Formula	Space group	measured	Functional	Result
RbFe2F7	No. 46	-	r²SCAN+U	crystallographic density Dx 3.76 g/cm^3; formation energy with respect to competing phases 3 meV/atom
Ba3MgN	No. 194	-	r²SCAN	crystallographic density Dx 3.82 g/cm^3; cohesive energy 2.90 eV/atom; N(EF) 0.716 per eV per atom
LuFeNi2B2	No. 65	-	r²SCAN	crystallographic density Dx 9.63 g/cm^3; formation energy with respect to competing phases 67 meV/atom; cohesive energy 5.55 eV/atom; N(EF) 0.33 per eV per atom
YMn3O6	No. 26	-	r²SCAN	crystallographic density Dx 5.62 g/cm^3; cohesive energy 5.60 eV/atom; N(EF) 0.17 per eV per atom
orthorhombic perovskite sodium uranate(V)	-	density 7.2 g/cm³ (orthorhombic CaTiO3 type, X-ray density, X-ray powder diffraction)	r²SCAN+U	crystallographic density Dx 7.27 g/cm^3; formation energy with respect to competing phases -56 meV/atom
Eu3Cu2P2N	R-3m	-	r²SCAN	crystallographic density Dx 7.27 g/cm^3; formation energy with respect to competing phases 51 meV/atom; cohesive energy 4.24 eV/atom; N(EF) 0.99 per eV per atom
KCuTe	No. 194	-	r²SCAN	crystallographic density Dx 4.45 g/cm^3; formation energy with respect to competing phases -18 meV/atom; cohesive energy 3.04 eV/atom
CoMnRhS4	Imma	-	r²SCAN	crystallographic density Dx 4.82 g/cm^3; formation energy with respect to competing phases 10 meV/atom; cohesive energy 4.32 eV/atom
CeSF (cerium fluorosulfide)	No. 129	density 5.67 g/cm³ (tetragonal PbFCl type, X-ray density)	GGA-PBE	crystallographic density Dx 5.74 g/cm^3; formation energy with respect to competing phases -27 meV/atom; cohesive energy 5.79 eV/atom; N(EF) 0.78 per eV per atom
Ba2(BO3)(NO3)	Pmmn	-	r²SCAN	crystallographic density Dx 4.87 g/cm^3; cohesive energy 5.36 eV/atom
CrVI6	Fdd2	-	r²SCAN+rVV10	crystallographic density Dx 5.21 g/cm^3; cohesive energy 2.85 eV/atom
Gd3ScO6	No. 148	-	r²SCAN	crystallographic density Dx 6.93 g/cm^3; formation energy with respect to competing phases -2 meV/atom; cohesive energy 7.08 eV/atom
Ni4PdO5	No. 166	-	r²SCAN+U	crystallographic density Dx 7.28 g/cm^3; formation energy with respect to competing phases 108 meV/atom
VFe5Ga2	No. 141	-	GGA-PBE	crystallographic density Dx 8.41 g/cm^3; formation energy with respect to competing phases 66 meV/atom; cohesive energy 4.55 eV/atom; N(EF) 0.88 per eV per atom
EuNi2As2	No. 139	-	GGA-PBE	crystallographic density Dx 8.13 g/cm^3; formation energy with respect to competing phases 10 meV/atom; cohesive energy 4.22 eV/atom; N(EF) 0.68 per eV per atom
K2NiF5	No. 36	-	r²SCAN+U	crystallographic density Dx 2.96 g/cm^3; formation energy with respect to competing phases 31 meV/atom